First-principles data

We ran rMGGAC on a (100) film of IrPTe (about 10 Å thick (on the ordered crystal's own axes), with Se for the outermost Te) and found that its workfunction is 4.90 eV.